Simulation summary

When the fluorinated (001) surface of monoclinic ZrO2 with a bridging F coverage of 7.5 nm⁻² is calculated with r2SCAN on r2SCAN+rVV10 geometries, the electronic dielectric constant (in the middle of a thin slab, along its normal) is 4.6.
When β-Si3N4(0001) with 6.0 F and 6.0 NH per nm² is calculated with r2SCAN on r2SCAN+rVV10 geometries, the electronic dielectric constant (in the middle of a thin slab, along its normal) is 4.0.
When bare diamond(100), with symmetric dimers (2×1) is calculated with r2SCAN on r2SCAN+rVV10 geometries, the electronic dielectric constant (in the middle of a thin slab, along its normal) is 6.2.
We ran r2SCAN on r2SCAN+rVV10 geometries on the hydroxylated (0001) surface of α-Al2O3 with a bridging OH density of 15.3 nm⁻² and found that its electronic dielectric constant (in the middle of a thin slab, along its normal) is 3.1.